Computed values

LiGdOSe (P4/nmm)
functional: r²SCAN
site magnetic moment (max.): 6.85 μB
saturation magnetization: 0.00 T
E(lowest non-FM order) − E(FM): -5 meV per magnetic atom

cesium copper aluminum oxide (CsCu2Al3O6) (P21/m, #11)
functional: r²SCAN
site magnetic moment (max.): 0.07 μB
saturation magnetization: 0.00 T
magnitude of the spin polarisation P at the Fermi energy: 85 %
E(lowest non-FM order) − E(FM): 5 meV per magnetic atom

Fe11B3 (Fm-3m)
functional: r²SCAN
site magnetic moment (max.): 3.06 μB
saturation magnetization: 2.11 T
magnitude of the spin polarisation P at the Fermi energy: 50 %
E(lowest non-FM order) − E(FM): 95 meV per magnetic atom

scandium titanium antimonide (ScTiSb) (P4/nmm, #129)
functional: r2SCAN+rVV10
site magnetic moment (max.): 0.65 μB
saturation magnetization: 0.00 T
magnitude of the spin polarisation P at the Fermi energy: 0.00 %
E(lowest non-FM order) − E(FM): -18 meV per magnetic atom

lanthanum niobium carbide (La3Nb4C5) (Immm, #71)
functional: r²SCAN
site magnetic moment (max.): 0.06 μB
saturation magnetization: 0.01 T
magnitude of the spin polarisation P at the Fermi energy: 6 %
E(lowest non-FM order) − E(FM): 7 meV per magnetic atom

Gd2LuMg2Si3O11N (I-4)
functional: r²SCAN
remark: the magnetic order is undecided
site magnetic moment (max.): 6.85 μB
saturation magnetization: 0.00 T
E(lowest non-FM order) − E(FM): 0.0 meV per magnetic atom

BeCo2Al6O12 (R-3m)
functional: r2SCAN+U
site magnetic moment (max.): 2.59 μB
saturation magnetization: 0.00 T
E(lowest non-FM order) − E(FM): -6 meV per magnetic atom

Gd4Cr4SiO20 (I41/a, #88)
functional: r²SCAN
remark: the magnetic order is undecided
site magnetic moment (max.): 6.88 μB
saturation magnetization: 0.00 T
E(lowest non-FM order) − E(FM): -1 meV per magnetic atom